LaRhBi₂ (C2/c, monoclinic) by r2SCAN+rVV10 -> ε2^inter(3 eV) 15, ε2^inter(5 eV) 9.0